Calculated properties

With r²SCAN, we obtain for Ti$_{3}$In$_{3}$Al$_{2}$ (P-62m) a volume of 18.5 Å³ per atom.
With TASK, we obtain for a Cl$_{\mathrm{S}}$ center (next to 3 Mg and 1 Zn) in MgZn$_{2}$S$_{3}$ (P6$_{3}$mc) (with 16.7% chlorine) (remark: doubtful: the k-mesh, or the interpolation on it, may be too coarse) a total spin moment m$_{s}$ of the cell of 1 μB and a largest single-site spin moment (m$_{max}$) of 0.095 μB.
Calculations on BaPdCuSi (R3m) with PBEsol yield a formation enthalpy of -0.50 eV per atom.
With r²SCAN, we obtain for Rh substituting for Ir in EuIrAl4Si2 (P4/mmm) (1 in 4) a density of states within about 0.4 eV of the Fermi energy of 0.440 states/eV per atom, a degree of spin polarisation around E$_{F}$ of 48.58 %, a total spin moment m$_{s}$ of the cell of 27.35 μB and a largest single-site spin moment (m$_{max}$) of 6.826 μB.
With PBEsol, we obtain for BaCaAg$_{2}$As$_{2}$ (P-3m1) a G$_{H}$ of 33.35 GPa, a Young's modulus (Voigt–Reuss–Hill average) of 83.59 GPa, a stiffness matrix element C11 of 131.6 GPa, a stiffness matrix element C12 of 47.93 GPa and a stiffness matrix element C13 of 31.01 GPa.
Calculations on Ni$_{2}$SnSb (Pmmn) with r²SCAN yield an a-axis lattice constant of 3.947 Å, a lattice parameter b of 5.051 Å, a c-axis length of 6.821 Å, a density ρ of 8.739 g cm⁻³, an average nearest-neighbour interatomic distance of 2.555 Å and a shortest interatomic distance of 2.512 Å.
Calculations on NbW4 (C2/m) with r2SCAN+SOC yield a density of states within about 0.2 eV of the Fermi energy of 0.363 states/eV per atom.
With PBEsol, we obtain for V$_{8}$Ni(100) surface (I4/mmm) (t$_{film}$ = 13.0 Å) a degree of spin polarisation around E$_{F}$ of 24.65 % and a largest single-site spin moment (m$_{max}$) of 1.256 μB.
With r²SCAN, we obtain for ErPdAsP (P4/nmm) a density of states within about 0.2 eV of the Fermi energy of 0.871 states/eV per atom, a degree of spin polarisation around E$_{F}$ of -17.91 % and a largest single-site spin moment (m$_{max}$) of 2.842 μB.
With vdW-DF, we obtain for BaCa$_{3}$Sr$_{2}$Fe$_{2}$O$_{12}$ (P-4) (remark: doubtful: it includes the strain energy of another functional's geometry) an energy relative to the composition-weighted average of Ba$_{2}$SrFeO$_{6}$ and Ca$_{2}$SrFeO$_{6}$ in their I4/m forms of 9.071 meV atom⁻¹.
Calculations on NbPtGe (P2$_{1}$/m) with optB88-vdW yield a density of states within about 0.4 eV of the Fermi energy of 0.526 states/eV per atom.
Calculations on a Sc$_{\mathrm{i}}^{0}$ center in ScHf$_{3}$Te$_{8}$ (C2/m) (24-atom supercell, elemental reference states) with rVV10 yield an E$_{form}$ of -2.18 eV.
Calculations on a neutral Sb vacancy in Ca2MnSbO6 (C2/m) (40-atom cell) with AM05 (remark: not the ground state) yield a total spin moment m$_{s}$ of the cell of 11 μB and a largest single-site spin moment (m$_{max}$) of 2.602 μB.
With SevenNet-l3i5 (machine-learned potential), we obtain for Zn$_{2}$SiGeAs$_{4}$ (Ama2) a volume of 23.1 Å³ per atom.
With LDA, we obtain for an In$_{\mathrm{Mo}}$ center (next to 6 Se) in NbMo$_{3}$Se$_{4}$Te$_{4}$ (P3m1) (on 1 of 9 sublattice sites) (remark: doubtful: it includes the strain energy of another functional's geometry) an energy of substitution of 3.17 eV.
Calculations on Ti3WRu4 (R-3m) with r²SCAN yield a density of states within about 0.2 eV of the Fermi energy of 1.010 states/eV per atom.